Computed values

Calculations on Na3IrH6 (Pnma) with DFT-r2SCAN yield an electron density-of-states effective mass of 1.1 m_e, a NC (300 K) of 2.9e+19 cm⁻³, a gap to the next-higher conduction band of 0.00 eV, a hole effective mass of 36 m_e, a m*_DOS,h of 34 m_e and a NV (300 K) of 4.9e+21 cm⁻³.
With DFT-r2SCAN, we obtain for Rb2CuClF3 (Aea2) an electron density-of-states effective mass of 14 m_e, a NC (300 K) of 1.4e+21 cm⁻³, an E(next same-spin CB) − E(lowest CB) of 0.00 eV, an absolute energy difference between the majority- and minority-spin conduction band edges of 2.76 eV, a hole effective mass of 5.8 m_e and a m*_DOS,h of 12 m_e.